First-principles data

crystal, space group, theory, volume [Å³ per atom]
copper metavanadate, Pbcn, r²SCAN, 9.9